DFT results

| crystal | case | method | mean distance from Na to 3 O neighbours (for the defect's Na) [Å] |
|---|---|---|---|
| B4 zinc(II) oxide | oxygen monovacancy next to a sodium dopant on a zinc site, Cs-symmetric defect, net charge -1 | RPBE at r2SCAN's lattice | 2.160 |